First-principles data

With r2SCAN+D4, we obtain for Sb2TeS2 in Pnma a ρ_calc of 5.19 g/cm^3.
Calculations on a (112) slab of tetragonal LuZrCdTl5 intermetallic in No. 123 with DFT (r2SCAN) yield a work function φ of 3.97 eV.
With r2SCAN+rVV10, we obtain for orthorhombic cesium thallium indium antimonide (Cs4TlInSb4) in No. 62 an E_f of -0.53 eV atom⁻¹.
Calculations on Sc5CS4 in I4/m with DFT (r2SCAN) yield a ρ(300 K) for 8 nm × 8 nm wire (r2SCAN, SOC-corrected where applicable) of 32.8 μΩ·cm, an electron transport relaxation time τtr at 300 K (Drude model, r2SCAN, incl. any SOC correction) of 9.4 fs, a ρph(77 K) from Ziman's resistivity formula of 2.69 μΩ·cm, a plasma frequency (r2SCAN, with any SOC correction) of 4.59 eV, a r2SCAN phonon-limited temperature coefficient of resistivity α at 300 K with any correction for spin-orbit coupling of 0.398 % per K and a r2SCAN electrical resistivity anisotropy ratio (max/min, including any SOC correction) of 1.10.